According to PBE, In2PSb (P3m1) (remark: doubtful: the k-mesh, or the interpolation on it, may be too coarse) has a shear sound speed (polycrystalline) of 2.065 km/s and a θD from elastic constants of 217.7 K.
At the SevenNet-l3i5 (machine-learned potential) level, monoclinic Ru4Co2CuNiAl4 (C2/m, No. 12) shows a shear sound speed (polycrystalline) of 2.792 km/s and a θD from elastic constants of 400.7 K.
At the MACE-MPA-0+D3(BJ) (machine-learned potential) level, monoclinic CdIn2Se2S2 (C2, No. 5) shows a shear sound speed (polycrystalline) of 1.792 km/s and a θD from elastic constants of 198.6 K.
At the PET-OMat-S (machine-learned potential) level, Au3Y3Se4S2 (R3) shows a shear sound speed (polycrystalline) of 1.413 km/s and a θD from elastic constants of 158.2 K.
According to PBEsol, Li4TaBiNbVO12 (R3) has a shear sound speed (polycrystalline) of 3.251 km/s and a θD from elastic constants of 492.6 K.
At the PET-MAD-S 1.6 (machine-learned potential) level, Mg4SeSTe2 (Pm) shows a shear sound speed (polycrystalline) of 2.101 km/s and a θD from elastic constants of 229.5 K.
At the PET-OMat-S (machine-learned potential) level, cubic FePtNi6 (Fm-3m, No. 225) shows a shear sound speed (polycrystalline) of 2.943 km/s and a θD from elastic constants of 431.4 K.
At the PBEsol level, PdPt3S4 (Fmmm) shows a shear sound speed (polycrystalline) of 1.806 km/s and a θD from elastic constants of 230.9 K.
At the SevenNet-l3i5+D3(BJ) (machine-learned potential) level, rhombohedral ScAlIn2O6 (R3, No. 146) shows a shear sound speed (polycrystalline) of 3.588 km/s and a θD from elastic constants of 530.4 K.
According to Stillinger-Weber (force field), Zn6Se3Te2S (P1) has a shear sound speed (polycrystalline) of 1.863 km/s and a θD from elastic constants of 220.7 K.
At the Stillinger-Weber (force field) level, Cd6ZnHgSe8 (P1) shows a shear sound speed (polycrystalline) of 2.217 km/s and a θD from elastic constants of 244.6 K.
At the PET-OMat-S+D3(BJ) (machine-learned potential) level, trigonal Sc6InGa2N9 (P-31m, No. 162) shows a shear sound speed (polycrystalline) of 4.548 km/s and a θD from elastic constants of 676.3 K.
At the MACE-MPA-0 (machine-learned potential) level, orthorhombic HfGeSn2O8 (Immm, No. 71) shows a shear sound speed (polycrystalline) of 3.522 km/s and a θD from elastic constants of 511.6 K.
At the SevenNet-0 (machine-learned potential) level, monoclinic Hg4TiGeSe8 (C2, No. 5) shows a shear sound speed (polycrystalline) of 1.200 km/s and a θD from elastic constants of 129.9 K.
According to r²SCAN, AlIn3P4 (P-43m) has a shear sound speed (polycrystalline) of 2.995 km/s and a θD from elastic constants of 343.1 K.
According to r²SCAN, GaAlNP (P2221) has a shear sound speed (polycrystalline) of 4.363 km/s and a θD from elastic constants of 583.3 K.